First-principles data

Sr2SeH2 in I4/mmm; PBE0; calculated energy gap: 3.8 eV
NaLi2Se9 in Imm2; DFT-PBEsol; B0: 28 GPa